DFT results

CdSrCs<sub>2</sub>Br<sub>6</sub> [No. 225] was studied in PET-MAD-S 1.6 (machine-learned potential) (remark: without LO-TO splitting), where its highest phonon wavenumber at q = 0 (without LO–TO splitting) equals 180 cm-1. Cs2PoBrCl5 [I4mm] (+2% biaxial strain in the (100) plane) was studied in DFT (r2SCAN), where its strain energy equals 1.805 meV atom⁻¹ and its average in-plane normal stress (+ tensile, − compressive) equals 0.409 GPa. AlInO<sub>3</sub> [No. 160] (-3.6% biaxial strain parallel to (11-20), zero out-of-plane strain) was studied in LAK, where its strain energy equals 47.16 meV atom⁻¹ and its average in-plane normal stress (+ tensile, − compressive) equals -19.71 GPa. Ga<sub>3</sub>Al<sub>2</sub>BP<sub>6</sub> [No. 25] was studied in PET-MAD-S 1.6 (machine-learned potential), where its G<sub>VRH</sub> equals 58.67 GPa, its VRH Young's modulus equals 144.5 GPa, its VRH Poisson's ratio equals 0.231, its Vickers hardness (empirical model) equals 8.859 GPa, its polycrystalline P-wave velocity equals 7.026 km/s and its transverse elastic wave velocity in the polycrystal equals 4.155 km/s. Within DFT (r2SCAN), HgAg<sub>2</sub>SiSe<sub>3</sub>Te [No. 8] (+1.5% biaxial strain parallel to (001), zero out-of-plane strain) (remark: without LO-TO splitting) is found to have a highest phonon wavenumber at q = 0 (without LO–TO splitting) of 386 cm-1. Cu<sub>4</sub>CdCaO<sub>6</sub> [No. 25] was studied in DFT-PBEsol, where its mean atomic volume equals 11.9 Å³ per atom. Within hybrid DFT (HSE06), In6TeS12 [R-3] (remark: doubtful: it relaxed to a cell whose proportions differ from the given one's by over 8%) is found to have an enthalpy of formation of -0.36 eV/atom. Al<sub>2</sub>Ga<sub>3</sub>InP<sub>6</sub> [No. 156] was studied in DFT-PBEsol, where its bulk modulus K equals 81 GPa. Within hybrid DFT (HSE06), MgSrSi [No. 62] is found to have an enthalpy of formation of -0.43 eV/atom. Within r2SCAN+rVV10, TiSnO<sub>3</sub> [No. 11] is found to have an enthalpy of formation of -2.55 eV/atom. P<sub>2</sub>Se<sub>3</sub> [No. 11] was studied in r2SCAN+rVV10, where its mean atomic volume equals 23.2 Å³ per atom. Pb<sub>2</sub>Co<sub>2</sub>Sr [No. 139] was studied in DFT (r2SCAN), where its computed bandgap energy equals 0.00 eV.